Calculated properties

Zr8C7N in Fm-3m / PET-OMAD-S (machine-learned potential) / polycrystalline shear modulus in the Voigt-Reuss-Hill approximation 147.3 GPa / Young's modulus E in the Hill approximation 361.6 GPa / c11 486.7 GPa / c12 88.59 GPa / c44 120.2 GPa / highest zone-center phonon frequency of the computed cell 667.2 cm⁻¹